Q: What does r2SCAN+U give for RbCeBr3 [Pnma]?
A: The magnetisation is 0.13 T.